{"formula": "AlSe₂", "sg": "P3̄m1, No. 164", "xc": "SevenNet-0 (machine-learned potential)", "remark": "doubtful: it includes the strain energy of another functional's geometry", "E − E(P1) [meV per atom]": 107.3}